Calculated properties

a-SiO2 with 2.1 OSiMe3/nm² and 2.1 OH/nm², C atom (in C3H6O2; bonded to 3 H and C) of reacted EtCOOH (turned into C4H9O2 (with CH3 from the slab, on Si)), coverage 0.69 per nm² / r2SCAN ΔSCF on r2SCAN+rVV10 geometries (remark: its lab check passed, but had no case like this; one small patch, and a learned potential made the glass; the surface is metastable, as it has a lower form; other products may be lower) / core-level C 1s binding energy (from the vacuum level of the adsorbate-free surface, calibrated to one measured line) 289.72 eV